Calculated properties

| Crystal | Space group | System | Method | Remark | Electron-phonon resistivity at 300 K [micro-ohm cm] |
|---|---|---|---|---|---|
| Rh₃Mg₂In | P4/mmm, #123 | - | r2SCAN meta-GGA | - | 4.7 |
| Ti₂Pd₂InGa | P6̄m2, #187 | - | DFT (PBEsol) | - | 49.9 |
| Sc₃AlC | Cmmm, #65 | - | DFT (PBEsol) | doubtful | 75.9 |
| NbMo₂Ru | Ama2, #40 | - | DFT (PBEsol) | doubtful | 81.2 |
| HfZr₂AlC₄ | Pmmm, #47 | - | r2SCAN meta-GGA | - | 31.7 |
| ScNb₂Zn₆ | P6/mmm, #191 | - | DFT (PBEsol) | doubtful: differences from other cells or methods may come from unequal k-meshes, smearings or other settings | 63.6 |
| RuRh2Al3 | P4/mmm | on the lattice of RuCo2Al3 | r2SCAN meta-GGA | - | 4.0 |
| MoP | P-6m2 | +4.5% shear strain between [0001] and [11-20] | DFT (PBEsol) | - | 10.6 |